Task: estimate the r2SCAN+rVV10 result for Mo₃Na₂Te₃O₁₆ (C2).
Answer: total magnetic moment per atom 0.0 μB per atom

Q: What does r2SCAN+U give for alpha-sodium manganese dioxide (C2/m)?
A: The total magnetic moment per atom is 0.0 μB per atom.

Task: estimate the HSE06+D3 result for Pb₁₆O₁₅Te (Cm).
Answer: total magnetic moment per atom 0.0 μB per atom

Q: What does r²SCAN give for Sc₂GeS (I4₁/amd)?
A: The total magnetic moment per atom is 0.0 μB per atom.

Task: estimate the r²SCAN result for Ga₃InSe₄ (Pm).
Answer: total magnetic moment per atom 0.0 μB per atom

Q: What does r²SCAN give for Ir₅Co₄ (Immm)?
A: The total magnetic moment per atom is 0.0 μB per atom.

Q: What does r²SCAN give for RuSc₃C₄ (Immm)?
A: The total magnetic moment per atom is 0.0 μB per atom.

Q: What does r²SCAN give for AlCo₄Zr (F4̄3m)?
A: The total magnetic moment per atom is 0.9 μB per atom.

Q: What does r²SCAN give for Y7Pd8AuBi8 (F-43m)?
A: The total magnetic moment per atom is 0.0 μB per atom.

Q: What does r²SCAN give for Fe₁₃Ge₂ (C2/m)?
A: The total magnetic moment per atom is 2.2 μB per atom.

Q: What does r²SCAN give for InCa₃O (Pm3̄m) (remark: the magnetic order is undecided)?
A: The total magnetic moment per atom is 0.1 μB per atom.

Q: What does r²SCAN give for PtRbAs (P2₁/c)?
A: The total magnetic moment per atom is 0.0 μB per atom.

Q: What does r2SCAN+rVV10 give for AlNbCl8 (Cmcm)?
A: The total magnetic moment per atom is 0.0 μB per atom.

Q: What does HSE06 give for RhSc₁₅Zn₈O₃₂ (R3̄m)?
A: The total magnetic moment per atom is 0.0 μB per atom.

Task: estimate the HSE06+D3 result for Ga₂Cu₂SeS₃ (C2).
Answer: total magnetic moment per atom 0.0 μB per atom

Q: What does r2SCAN+rVV10 give for Y2RuO6 (P21/c)?
A: The total magnetic moment per atom is 0.0 μB per atom.